Crystal  Case  Method  Remark  Hirshfeld charge on the As atom [e]  Hirshfeld charge on each methyl ligand [e]  Hirshfeld charge on the tert-butoxo ligand [e]  Hirshfeld spin population on the As atom  Hirshfeld spin population on each methyl ligand  Hirshfeld spin population on the tert-butoxo ligand
gaseous AsMe2(OtBu)⁻  doublet, anion of: (tert-butoxy)dimethylarsine  ωB97X-D3(BJ)  the ion is at best metastable  -0.04  -0.16  -0.64  0.68  0.05  0.21